DFT results

According to r2SCAN, the NiCo2Ta(0001) surface (space group R-3m, #166) (12.3 Å thick film) (remark: doubtful: it includes the strain energy of another functional's geometry) has a γ_surf of 2.7 J/m2. According to OFR2, N_i⁰ in Ni2PtCo (space group I-4m2, #119) (periodic cell with 32 atoms) (remark: doubtful) has a net spin magnetisation per cell of 25.85 μ_B. According to PBEsol, Nb_Cd in zinc-blende CdTe (6.25% Nb doping) (remark: doubtful: the moment doesn't fit the electron count, so bands are partly filled on this k-mesh) has a net spin magnetisation per cell of 2.749 μ_B and a largest single-site spin moment (m_max) of 1.589 μ_B. According to r²SCAN+rVV10, CuNiF6 (space group R-3, #148) (remark: doubtful: it includes the strain energy of another functional's geometry) has an E_form of -1.8 eV per atom. At the r2SCAN level, the YMg6Ca2(10-10) surface (space group P6/mmm, #191) (7.9 Å thick film) shows a γ_surf of 0.7 J/m2. According to AM05, Ti3CoSi2 (space group Pnnm) (remark: doubtful: it includes the strain energy of another functional's geometry) has an E_form of -0.8 eV per atom. According to sX-LDA, a 2D form of Pt2ZrS2Se4 (space group Cm, #8) (1L) (remark: doubtful) has a VBM depth below vacuum of 6.1 eV. According to HSE06, the Pt5W(010) surface (space group Cmmm, #65) (5.9 Å thick film) (remark: doubtful: it includes the strain energy of another functional's geometry) has a γ_surf of 1.8 J/m2. According to r2SCAN, ZrMgN2 (space group Pnma, #62) has a volume of 13 Å³/atom. At the HSE06 level, the AlZnZr2(100) surface (space group I4/mmm, #139) (4.3 Å thick film) shows a DOS near EF (about ±0.2 eV) of 1.358 states/eV per atom. According to PBEsol, a (100)-oriented film of Hf5C4N (slab thickness ca. 11 Å, Miller indices {310} in the underlying cubic lattice, B substitution at the outermost C positions) has an E_vac − EF of 4.1 eV. According to r2SCAN, Ga_Pb (8-fold site) in orthorhombic perovskite ZrPbO3 (space group Pbam, #55) (1 out of 8) has an energy of substitution of 0.9 eV. At the PBEsol level, GaScMg (space group P63/mmc, #194) shows a calculated bandgap energy of 0.0 eV. According to MACE-MPA-0 (machine-learned potential), Cd_Al in AlPd3Pt4 (space group C2/m, #12) (1 out of 4) has an energy of substitution of 2.0 eV. According to PET-OMat-S (machine-learned potential), Ag_Ir in IrMnTi4 (space group P4/mmm, #123) (1 out of 4) has an energy of substitution of 2.3 eV. At the r²SCAN+rVV10 level, the CoRu2(11-20) surface (space group P-6m2, #187) (6.6 Å thick film) shows a DOS near EF (about ±0.2 eV) of 1.042 states/eV per atom, a spin polarization near the Fermi level of 2.02 % and a largest single-site spin moment (m_max) of 2.135 μ_B. When bulk Y2O3 (Ia-3) is measured, the band gap is 5.7 eV. According to HSE06, the hexagonal Y2O3(10-11) surface (space group P-3m1, #164) (16.6 Å thick film) has a calculated bandgap energy of 1.4 eV. According to r2SCAN, Si_Al in AlZnCu2Se4 (space group I-42m, #121) (1 out of 4) has a DOS near EF (about ±0.4 eV) of 0.460 states/eV per atom. According to EAM (force field), Al3CuPt (space group P3m1, #156) (remark: doubtful: it relaxed to a cell whose proportions differ from the given one's by over 8%) has a bulk modulus of 87 GPa. According to HSE12, a 2D form of ThOI2 (space group R3m, #160) (1L) has a VBM depth below vacuum of 6.6 eV. According to PET-MAD-S 1.6 (machine-learned potential), VTa3B4 (space group Cm, #8) has an E_form of -0.9 eV per atom. According to r2SCAN, Ta3TiRu4Ni4Pt4 (space group Immm) has a ρ of 14.95 g cm⁻³, a mean nearest-neighbour distance of 2.640 Å, a lattice constant a of 7.387 Å, a cell parameter along the b axis of 7.576 Å, a lattice parameter c of 7.979 Å and a Ta–neighbour distance averaged over the 12 closest atoms of 2.707 Å. According to LDA, Al2Mn (space group Cmcm, #63) (remark: not the ground state) has a DOS near EF (about ±0.4 eV) of 0.513 states/eV per atom, a spin polarization near the Fermi level of -36.27 % and a largest single-site spin moment (m_max) of 2.383 μ_B. At the rMS-RPBEl level, the NiIrTiSc(110) surface (space group F-43m, #216) (4.4 Å thick film) shows an E_vac − EF of 3.5 eV.